DFT results

formula  case  theory  remark  quadrupole coupling C_Q of ¹¹⁵In [MHz]
InGaZnO4 (amorphous, low density, 5.53 g/cm³)  In atom (bonded to 5 O at 2.03 to 2.16 Å), defect-free, melt-quenched sample 8  HSE06 on r²SCAN geometries  such values missed their lab check, which had only other elements; a learned potential made the glass; the sign means little, as η is near 1  -208